Simulation summary

| crystal | symmetry | case | functional | remark | result |
|---|---|---|---|---|---|
| OH-terminated amorphous TiO₂ (4.1 OH nm⁻²) | - | reaction O-[C3H9Si]* + MoCl5 → O-MoCl4* + [C3H9Si]Cl at a full inhibitor layer of (dimethylamino)trimethylsilane (bound by SiMe3(NMe2) + H* → SiC3H9* + C2H7N; 3.4 per nm²), 10 Pa gas pressure, 1.46 nm² cell | transition-state theory on rev-vdW-DF2//r²SCAN+rVV10 | not checked against measurements; a surface atom is drawn up, over an unknown barrier; an unconfirmed saddle; one patch of a glass that a learned potential made; other bonds change too; with estimated vibrations | log10 of the net rate per site in s⁻¹, ignoring competing reactions (250 °C) -6.4; log10 of the net rate per site in s⁻¹, ignoring competing reactions (400 °C) -5.3; log10 of the net rate per site in s⁻¹, ignoring competing reactions (550 °C) -4.5 |
| LaOs₂Si₂ | I4/mmm | - | r²SCAN + Boltzmann transport | this method missed its lab check | electron mean free path at 295 K, as ρλ over the phonon-limited resistivity (along a) 8.46 nm; electron mean free path at 295 K, as ρλ over the phonon-limited resistivity (along c) 8.92 nm; current-weighted electron mean free path at 295 K (along a) 9.03 nm; current-weighted electron mean free path at 295 K (along c) 9.40 nm |
| clean iridium (111) surface | - | ordered monolayer of the phosphonic acid C12H27O3P (R-PO(OH)2 → RPO3H* + ½ H2, R = dodecyl), 4.49 molecules per square nanometre, with 2 in the computational cell | r²SCAN+rVV10 on rev-vdW-DF2 geometries | this kind of calculation missed its lab check; such changes were mostly too negative | change in work function on coating -2.65 eV |
| the aqueous cleavage of the Si-O bond of Si(OH)2-O in the ring Si(OH)2O(Si(OH)2O)2 (a cluster model of strained SiO2) by water | - | 3 further explicit waters, in pure water, associative path | ωB97M-V/SMD//B3LYP-D4 | this method missed its lab check | electronic energy of the reactant complex relative to the separated reactants -71.0 kJ/mol; electronic energy of the first transition state relative to the separated reactants (Si-O forms and 2 H transfers) 4.2 kJ/mol; electronic energy of the intermediate relative to the separated reactants (adduct) -0.9 kJ/mol; electronic energy of the second transition state relative to the separated reactants (Si-O breaks and H transfer) 18.5 kJ/mol; electronic energy of the product complex relative to the separated reactants -53.8 kJ/mol |
| gas-phase reaction [LaF3]2 → 2 LaF3 | - | - | a collision-limit estimate on ωB97M(2)//PBE0-D3(BJ) | not checked against measurements | log10 of an upper bound on the high-pressure rate constant in s⁻¹ (200 °C) -6.0; log10 of an upper bound on the high-pressure rate constant in s⁻¹ (300 °C) -1.6; log10 of an upper bound on the high-pressure rate constant in s⁻¹ (400 °C) 1.4 |
| pristine Co(0001) | - | tetrakis(dimethylamido)hafnium adsorbed on a full inhibitor layer of acetylacetone (enol) (bound by Hacac → C5H7O2* + ½ H2; 2.7 per nm²), slab cell with a surface area of 1.47 nm² | rev-vdW-DF2//r²SCAN+rVV10 | not checked against measurements | molecular adsorption energy (negative if bound) -0.62 eV |
| amorphous Al₂O₃ with a surface OH density of 7.2 nm⁻² | - | O atom (bonded to O and Al of the surface; accepting an H bond from O) of adsorbed atomic O, θ = 0.90 nm⁻² | r²SCAN+rVV10 | one small patch, and a learned potential made the glass; the surface is metastable, as it has a lower form; at best metastable, as a reacted form is lower; a bond of the surface opens | bond length O-O (to the surface) 1.49 Å; bond length O-Al (to the surface) 1.93 Å; hydrogen-bond length from H to its acceptor (accepted from O) 1.44 Å; height above the adsorbate-free surface's top heavy atom -1.8 Å |
| the reaction H2O2* → 2 OH* on Rh(111) precovered with 6.0 CH3C per nm² | - | 1.01 nm² cell | harmonic transition-state theory on RPBE//rev-vdW-DF2 | any barrier to entering the layer is left out | log10 of the reaction probability per collision from the gas (300 °C, if the layer doesn't block it) -5.3 |
| amorphous In-Ga oxide (In:Ga = 2:1) | - | O atom (bonded to 4 In; 3.28 Å from the defect) at an O vacancy (charge +2; the missing O was bonded to 3 In and 1 Ga; nearest metals Ga at 2.1 Å, In at 2.4 Å, In at 2.6 Å, Ga at 3.2 Å and In at 3.3 Å) | r2SCAN | such values missed their lab check; a learned potential made the glass | quadrupole coupling C_Q of ¹⁷O 3.23 MHz; field-gradient asymmetry η 0.83 |
| SiCl₄ surface species on a TaSi₂(101̄2) slab with silicon termination | - | - | optB88-vdW//rev-vdW-DF2 | the same calculation in rev-vdW-DF2 missed its lab check | adsorption energy (negative if bound) -0.52 eV; formation energy (against HCl(g), SiH4(g) and H2(g)) -3.78 eV |
| gas-phase reaction BH2(OiPr) → BH + iPrOH | - | - | transition-state theory on ωB97M(2)//PBE0-D3(BJ) | not checked against measurements; the saddle lies below the separated products | log10 of the high-pressure rate constant in s⁻¹ (200 °C) -37.8; log10 of the high-pressure rate constant in s⁻¹ (300 °C) -28.4; log10 of the high-pressure rate constant in s⁻¹ (400 °C) -22.0 |
| bare Mo(110) | - | phenylphosphonic acid adsorbed, 1.12 nm² cell | transition-state theory on r²SCAN+rVV10 | - | Arrhenius activation energy of molecular desorption (250 °C) 4.30 eV; log10 of the prefactor of molecular desorption in s⁻¹ (250 °C) 20.1; log10 of the rate constant of molecular desorption in s⁻¹ (150 °C) -31.2; log10 of the rate constant of molecular desorption in s⁻¹ (250 °C) -21.4; log10 of the rate constant of molecular desorption in s⁻¹ (350 °C) -14.7; log10 of the rate constant of molecular desorption in s⁻¹ (450 °C) -10.0 |
| reaction Al(N(CH3)2)(CH3)* → Al(N(CH3)2)* + CH3* on Al-terminated γ-TiAl(110) | - | - | harmonic transition-state theory on RPBE//rev-vdW-DF2 | only an estimate, as no saddle converged | log10 of the forward rate constant in s⁻¹ (200 °C) 3.1; log10 of the forward rate constant in s⁻¹ (300 °C) 4.7; log10 of the forward rate constant in s⁻¹ (400 °C) 5.9; log10 of the backward rate constant in s⁻¹ (300 °C, per site at unit coverages) 11.2 |
| methylated amorphous SiO2 (a model of SiOCH), with 2.8 Si-CH3 and 1.4 OH per nm² | - | (tert-butylimido)tris(dimethylamido)tantalum adsorbed on a full inhibitor layer of (dimethylamino)trimethylsilane (bound by SiMe3(NMe2) + H* → SiC3H9* + C2H7N; 0.7 per nm²), 1.45 nm² cell, gas at 10 Pa | transition-state theory on optB88-vdW//r²SCAN+rVV10 | not checked against measurements; one patch of a glass that a learned potential made; the slab may have a lower form; with estimated vibrations | log10 of the equilibrium fractional coverage by the intact molecule, ignoring reactions (250 °C) -4.4 |
| Mo3Si | Pm-3n | off-center H on Mo's site | r2SCAN | - | relaxation volume (216-site supercell) -4.1 Å³; distance from the defect atom to the nearest Mo atom 1.88 Å; displacement of the H defect atom from the center of its site 1.36 Å; Bader charge of the H defect atom -0.40 e |
| gas-phase dissociative electron attachment e⁻ + 1-C4H8 → CH3CH2CHCH + H⁻ | - | parent molecule: 1-butene | CCSD(T)//ωB97X-D3(BJ) | not checked against measurements | thermochemical threshold energy at 0 K 3.99 eV |